Computed values

rhombohedral NbRbS2 (#160)
functional: mBJ
calculated mBJ band gap: 0.90 eV